ordered InI0.25Cl0.75 (Cmmm) by r2SCAN+rVV10 -> volume 33.7 Å³/atom
Mg4Ag3Zn (R-3m) by r2SCAN -> small-sphere absorption in water over the 400–700 nm range 7.9 μm²/μm³, small-sphere absorption in water over the 700–1350 nm range 3.1 μm²/μm³
Ca4SiN4 (P21/c) by r2SCAN+SOC -> SOC-induced valence-band spin splitting 0.00 meV, spin-splitting coefficient αVB 0.00 eV Å, spin-orbit-induced spin splitting in the conduction band 0.00 meV, conduction-band spin-splitting constant α 0.00 eV Å
Rb2CoCl5 (P2/m) by HSE06 -> maximum absolute local magnetic moment on Co (atomic-sphere integration) 2.06 Bohr magnetons
Ti2MoIr (P4/mmm) by r2SCAN -> ε1 at 633 nm -0.06, ε″(633 nm) 37
MnAuS2 (R-3m) by r2SCAN -> net magnetization 1.00 μ_B/atom
CoMnAsO6 (C2/c) by r2SCAN+U shifted to the HSE06 gap -> computed blueshift of the absorption onset from the bandgap 0.00 eV, photon energy at which the direct absorption coefficient reaches 10 μm⁻¹ 2.19 eV, direct-transition absorption coefficient α(589 nm) 0.00 per μm, ideal solar cell efficiency η (thickness L = 0.5 μm, direct absorption) 19.4 %
Y2Se3 (C2/m) by r2SCAN+rVV10 -> electron effective mass along [101] 0.32 m_e, electron m* (∥ b) 0.35 m_e, electron effective mass along [10−1] 0.75 m_e